Calculated properties

When rock-salt InN (Fm-3m) (at 6 GPa) is calculated with PBE+rVV10L (remark: doubtful: the gap is so narrow that the bands may be crossed or inverted), the theoretical E$_g$^dir is 0.915 eV. Measurements on InN (P63mc) at ambient pressure find a band gap of 0.7 eV (approximate).
When Mg$_3$CdN$_2$I$_2$ (Cmm2) (under uniaxial strain of +0.8% in the [010] direction) is calculated with PBE+D3, the V/N is 22.8 A^3/atom.
When CrMoCN (P-6m2) is calculated with PBEsol, the average DOS within approximately ±0.2 eV of the Fermi level is 0.373 states/eV per atom.
When CsCNS (Pnma) (under biaxial strain of -0.5% in the (001) plane) is calculated with r2SCAN, the reciprocal of the direction-averaged inverse hole effective mass is 3.907 m_0.
When InGaAlN$_3$ (Imm2) is calculated with HSE06@PBE, the theoretical E$_{gap}$ is 2.34 eV.
When ScNbO4 (P-4m2) is calculated with PBE (remark: doubtful), the CBM effective mass is 0.63 m_0.
We ran PBE+U on K2AgFeF6 (Fm-3m) (+1% uniaxial strain along [111]) (remark: not the ground state) and found that its maximum local spin moment is 4.341 μ_B.
We ran vdW-DF-C09 on SrCaRu$_2$O$_6$ (Imm2) (remark: doubtful: it includes the strain energy of another functional's geometry) and found that its ΔH$_f$ is -2.14 eV/atom.